Simulation summary

compound, space group, case, functional, remark, result
PdN2O6, -, "neutral O vacancy (site 1 of 3) in a sheet, 36-atom cell", HISS, doubtful, E_vac − E_VBM 9.25 eV
LaPdAs (112̄0) surface, "P6₃/mmc, hexagonal", film thickness 6.5 Å, r2SCAN, -, electron affinity 3.57 eV
KRhF₆ (112̄0) surface, "R3̄, rhombohedral", film thickness 11.2 Å, r2SCAN, -, net spin moment 0.25 μB per atom
SrCO₃ (strontium carbonate), "Ama2, orthorhombic", -, r2SCAN, doubtful, conduction-band effective mass 0.78 m0
Zr₂RhNi₆, "C2/m, monoclinic", -, r2SCAN, -, closest atom–atom distance 2.314 Å
TaWCN, "P6̄m2, hexagonal", -, HSE06, doubtful: it includes the strain energy of another functional's geometry, heat of formation -0.58 eV per atom
HgZnSe2, Pna21, "(100) surface, 3.6 Å film", MACE-MPA-0 (machine-learned potential), -, specific surface energy 0.14 J m⁻²
Sc2TaNbO8, P2, -, PBE0, -, calculated band gap 5.96 eV